DFT results

Calculations on LaSiTe3 (space group P21/c) with r2SCAN+rVV10 and r2SCAN yield an effective longitudinal optical phonon frequency of 17 meV.

With r2SCAN+rVV10 and r2SCAN, we obtain for CsLuCdTe3 (space group Cmcm) an effective longitudinal optical phonon frequency of 16 meV.

Calculations on RbLaSe2 (space group R-3m, no. 166) with r2SCAN+rVV10 and r2SCAN yield an effective longitudinal optical phonon frequency of 23 meV.

With r2SCAN+rVV10 and r2SCAN, we obtain for Rb2Se3 (space group Cmc2_1, no. 36) an effective longitudinal optical phonon frequency of 15 meV.

With r2SCAN, we obtain for La3YO6 (space group Ia-3, no. 206) an effective longitudinal optical phonon frequency of 66 meV.

With r2SCAN+rVV10 and r2SCAN, we obtain for Cd4TeSe3 (space group P-43m, no. 215) an effective longitudinal optical phonon frequency of 24 meV.

Calculations on ZnInON (space group Pmc21) with r2SCAN yield an effective longitudinal optical phonon frequency of 61 meV.

With r2SCAN, we obtain for zinc-blende CdS (space group F-43m) an effective longitudinal optical phonon frequency of 36 meV.

With r2SCAN, we obtain for LuCuO2 (space group R-3m, no. 166) an effective longitudinal optical phonon frequency of 52 meV.

Calculations on Ca2Pd3O8 (space group R-3m, no. 166) with r2SCAN yield an effective longitudinal optical phonon frequency of 64 meV.

With r2SCAN, we obtain for MgZnO2 (space group I-42d, no. 122) an effective longitudinal optical phonon frequency of 77 meV.

Calculations on BaCa2SbAs (space group P4mm) with r2SCAN+rVV10 and r2SCAN yield an effective longitudinal optical phonon frequency of 17 meV.

With r2SCAN, we obtain for CaY2O4 (space group Fd-3m, no. 227) an effective longitudinal optical phonon frequency of 70 meV.

Calculations on BeP2 (space group P4_12_12, no. 92) with r2SCAN yield an effective longitudinal optical phonon frequency of 67 meV.

With r2SCAN, we obtain for Au2O3 (space group Fdd2, no. 43) an effective longitudinal optical phonon frequency of 65 meV.

With r2SCAN+rVV10 and r2SCAN, we obtain for Bi2TeSe2 (space group R3m, no. 160) an effective longitudinal optical phonon frequency of 17 meV.

Calculations on CaPd(BO3)2 (space group R-3, no. 148) with r2SCAN yield an effective longitudinal optical phonon frequency of 64 meV.

With r2SCAN+rVV10 and r2SCAN, we obtain for BaLaAgSe3 (space group Cmcm) an effective longitudinal optical phonon frequency of 21 meV.

With r2SCAN+rVV10 and r2SCAN, we obtain for LaAgSe2 (space group P21/c) an effective longitudinal optical phonon frequency of 22 meV.

Calculations on Mg7SiN6 (space group Ibam, no. 72) with r2SCAN yield an effective longitudinal optical phonon frequency of 76 meV.

With r2SCAN, we obtain for Hf2N2Se (space group P6_3/mmc, no. 194) an effective longitudinal optical phonon frequency of 56 meV.

With r2SCAN+rVV10 and r2SCAN, we obtain for Ga4AlSb5 (space group R3m, no. 160) an effective longitudinal optical phonon frequency of 30 meV.

With r2SCAN+rVV10 and r2SCAN, we obtain for CsPdCl3 (space group Ibam) an effective longitudinal optical phonon frequency of 13 meV.

Calculations on Cs2MoS4 (space group Pnma, no. 62) with r2SCAN+rVV10 and r2SCAN yield an effective longitudinal optical phonon frequency of 17 meV.